First-principles data

ordered In0.5Ga0.5Sb (P3m1) by PET-OMat-S (machine-learned potential) → bulk modulus K 39 GPa
Fe (Fm-3m) by PBEsol (remark: doubtful) → bulk modulus K 319 GPa; vs observed: Fe (bcc, Im-3m): bulk modulus = 169.8 GPa
half-Heusler MnIrSb by PBEsol → bulk modulus K 158 GPa
Co3FeSi4 (R3) by SevenNet-l3i5 (machine-learned potential) → bulk modulus K 205 GPa
TaBe12 (I4/mmm) by PET-OMat-S (machine-learned potential) → bulk modulus K 136 GPa
LiAg2Ga (Fm-3m), on the lattice of LiAg2Al by PBEsol → bulk modulus K 86 GPa
Al8PAs6Sb (Pmm2) by PET-OMAD-S (machine-learned potential) → bulk modulus K 67 GPa
InBAlAs3 (Cm) by PET-OMat-S (machine-learned potential) → bulk modulus K 71 GPa